Compound & System & Method & Shortest B(adsorbate)-Ru(surface) bond length [Å] \\
\hline
B2H6 on the bare ruthenium (0001) surface & coverage 0.99 per nm², reacted: split into B2H5 (on Ru) and H (on Ru), 2 B-H bonds opened & vdW-DF2 & 2.26 \\